Simulation summary

DFT-PBEsol predicts that the band of the torsion of OH bonded to Si (one mode per cell) at the reacting site before the step Hf-O-H* + TiCl4 → Hf-O-TiCl3* + HCl (earlier: HfCl4 binds at O-H and loses Cl as HCl, then H2O replaces the grafted group's Cl with OH, releasing HCl (three times)) on α-cristobalite SiO2(101) with 4.9 single silanols per nm² (1.6 nm² cell) (remark: such values missed their lab check in r2SCAN+rVV10) has a band position (harmonic approximation) of 870 cm^-1.